r²SCAN run on SrAu3Sc4O12 (space group Im-3) finished: net spin moment (with spin-orbit coupling) = 0.90 μB per formula unit
r²SCAN run on tetragonal Na2O12SrV4 (space group P4/nbm, No. 125) finished: nearest neighbours (V–O) = 1.65 Å, nearest neighbours (Na–O) = 2.39 Å, nearest neighbours (Sr–O) = 2.57 Å
r2SCAN+U run on tetragonal AcCsMo2O7 (space group P4/mmm, No. 123) finished: mean Bader charge (Cs) = 0.91 e, mean Bader charge (Ac) = 2.30 e, mean Bader charge (Mo) = 2.63 e, mean Bader charge (O) = -1.21 e
r²SCAN run on cubic PtZr3 (space group Pm-3n, No. 223) finished: interband ε2 (3 eV) = 11, interband ε2 (5 eV) = 9.8
HSE06 run on Hf3CN2 (space group P-3m1) finished: calculated band gap = 0.00 eV
r²SCAN run on orthorhombic In2La7Pt2 (space group Imm2, No. 44) finished: mean Bader basin volume (La) = 28.8 Å³, mean Bader basin volume (Pt) = 35.1 Å³, mean Bader basin volume (In) = 42.2 Å³
r²SCAN run on Y2Ag3Sn (space group Fmmm) finished: colour CIELAB (L*) = 75, colour CIELAB (a*) = 0.00, colour CIELAB (b*) = 10, colour CIELAB (C*) = 10
r²SCAN run on monoclinic Ca3P4Pd2 (space group C2/m, No. 12) finished: reflectance (450 nm) = 39 %, reflectance (550 nm) = 34 %, reflectance (633 nm) = 34 %, reflectance (650 nm) = 35 %
r²SCAN run on BaNiRh2 (space group R3m) finished: log moment slope with log volume = 2.38, hydrostatic bulk modulus = 76.2 GPa
r²SCAN run on LaNi2Si (space group Cmcm) finished: field gradient Vzz (La) = -6.26 ×10²¹ V/m², field gradient's asymmetry (La) = 0.79, quadrupole coupling size (La) = 31.2 MHz, highest NQR line (La) = 6.24 MHz, field gradient Vzz (Si) = 0.44 ×10²¹ V/m², field gradient's asymmetry (Si) = 0.43
r²SCAN run on SrNi3B (space group Imma) finished: permittivity at 633 nm (ε1) = -5.7, permittivity at 633 nm (ε2) = 20
r²SCAN run on orthorhombic Al2AuSc (space group Cmcm, No. 63) finished: energy of formation = -0.67 eV per atom
r2SCAN+rVV10 run on orthorhombic CsCuLa2Se4 (space group Cmcm, No. 63) finished: hole mass (along a) = 1.2 m_e, hole mass (along c) = 4.0 m_e, hole mass (along b) = 12 m_e
r²SCAN run on orthorhombic Au4Pd3Zn4 (space group Immm, No. 71) finished: electrons per atom (filled shells, Pd 4d) = 9.6, band centre from the Fermi level (filled shells, Pd 4d) = -2.97 eV, electrons per atom (filled shells, Au 5d) = 9.8, band centre from the Fermi level (filled shells, Au 5d) = -4.70 eV, electrons per atom (filled shells, Zn 3d) = 10, band centre from the Fermi level (filled shells, Zn 3d) = -7.59 eV
r²SCAN run on trigonal Pt2Sc3Zn (space group P-3m1, No. 164) finished: states at the Fermi level = 0.55 per eV per atom
r²SCAN run on rhombohedral FrO6Te2 (space group R-3m, No. 166) finished: electron density of states mass = 0.37 m_e, effective density of conduction states at 300 K = 5.7e+18 per cm³, distance to the next conduction band = 1.85 eV, hole mass = 0.65 m_e, hole density of states mass = 4.3 m_e, effective density of valence states at 300 K = 2.2e+20 per cm³
r²SCAN run on Y3CoAl3 (space group C2/m) finished: shear modulus = 37.9 GPa, Young's modulus = 95.9 GPa, Poisson ratio = 0.27, density = 4.34 g/cm³, hydrostatic bulk modulus = 67.3 GPa, universal anisotropy index = 1.6
r²SCAN run on triclinic AgH2PS4 (space group P1, No. 1) finished: electron mass (at 18° from [1−11]) = 0.92 m_e, electron mass (at 21° from [1−1−1]) = 2.2 m_e, electron mass (at 15° from [110]) = 7.4 m_e
HSE06 run on C6H4N10S2Zn (space group C2/c) finished: calculated least direct gap = 2.55 eV, calculated band gap with spin-orbit coupling = 2.40 eV
r²SCAN run on Ba5Al3F19 (space group I4/m) finished: density = 4.72 g/cm³
r²SCAN run on cubic AgAlAuMn (space group F-43m, No. 216) finished: calculated band gap with spin-orbit coupling = 0.00 eV
r²SCAN run on tetragonal InPd6Ti (space group P4/mmm, No. 123) finished: elastic constant (C11) = 230 GPa, elastic constant (C12) = 156 GPa, elastic constant (C13) = 145 GPa, elastic constant (C33) = 229 GPa, elastic constant (C44) = 89.8 GPa, elastic constant (C66) = 96.0 GPa
r²SCAN run on hexagonal LaRu2 (space group P63/mmc, No. 194) finished: electrons per atom (filled shells, La 5d) = 2.3, band centre from the Fermi level (filled shells, La 5d) = -2.41 eV, electrons per atom (filled shells, La 4f) = 0.2, band centre from the Fermi level (filled shells, La 4f) = -1.54 eV, electrons per atom (filled shells, Ru 4d) = 7.2, band centre from the Fermi level (filled shells, Ru 4d) = -2.22 eV
r²SCAN run on Hf6Sn2P (space group P-62m) finished: colour CIELAB (L*) = 80, colour CIELAB (a*) = -6, colour CIELAB (b*) = 10, colour CIELAB (C*) = 12